First-principles data

compound, symmetry, method, computed band gap [eV]
Ga2Al4O9, C2/m, HSE, 5.5